* rhombohedral Th3Pt4 (R-3): r2SCAN+D3(BJ) N(E) within ~0.4 eV of E_F 0.608 states/eV per atom
* tetragonal IrGaAl4 (I41/amd): OFR2 N(E) within ~0.4 eV of E_F 0.333 states/eV per atom
* Sr5Ga2Al3Sn (P-6m2), Zn substituting for Ga, 1 in 6: PBEsol N(E) within ~0.4 eV of E_F 0.404 states/eV per atom
* CuAu-type NbIr, Ir-site Be, 1 out of 16: PBEsol N(E) within ~0.4 eV of E_F 0.780 states/eV per atom
* SrCuO2 (P21/m): r2SCAN N(E) within ~0.4 eV of E_F 0.171 states/eV per atom
* rhombohedral Ca4Ag3Ge (R-3m), neutral Ag on the Ge site, 32 atoms/cell: PBEsol N(E) within ~0.4 eV of E_F 0.486 states/eV per atom
* Cu2Al3 (P-3m1), Ge substituting for Al (6-fold site), 1 in 18: r2SCAN N(E) within ~0.4 eV of E_F 0.246 states/eV per atom
* rhombohedral ScHf2Rh4Zn (R-3m), Zn-site Cd, 1 out of 4: r2SCAN N(E) within ~0.4 eV of E_F 0.524 states/eV per atom
* orthorhombic ordered LaRh2Ga1.5Al0.5 (C222): HSE06 N(E) within ~0.4 eV of E_F 0.424 states/eV per atom
* cubic Mo3Ru (Pm-3n), Ru-site Co, 12.5% Co doping: r2SCAN N(E) within ~0.4 eV of E_F 1.006 states/eV per atom, spin polarisation near the Fermi level -0.86 %, total spin magnetic moment of the cell 3.202 Bohr magnetons, maximum spin magnetic moment on a single atom 1.820 Bohr magnetons
* CaCuZnAl (R3m), neutral Al vacancy, 32-atom cell: r2SCAN N(E) within ~0.4 eV of E_F 0.416 states/eV per atom
* cubic Sc4Ir7Ge6 (Im-3m), Ir-site Ag (6-fold site), 14.3% Ag doping: OFR2 N(E) within ~0.4 eV of E_F 0.407 states/eV per atom
* IrRh2Co4 (C2/m), Ag substituting for Rh, 1 in 10: PBEsol N(E) within ~0.4 eV of E_F 1.393 states/eV per atom, spin polarisation near the Fermi level -20.50 %, total spin magnetic moment of the cell 36.33 Bohr magnetons, maximum spin magnetic moment on a single atom 1.747 Bohr magnetons
* In3Se4, two-dimensional (2D) nanosheet: r2SCAN+SOC N(E) within ~0.4 eV of E_F 0.175 states/eV per atom
* Ti3Pt5 (P4/mmm), neutral Pt vacancy (next to 2 Pt and 8 Ti), 32-atom cell: TM N(E) within ~0.4 eV of E_F 0.560 states/eV per atom
* La6IrTe2 (P31m): HSEsol N(E) within ~0.4 eV of E_F 0.811 states/eV per atom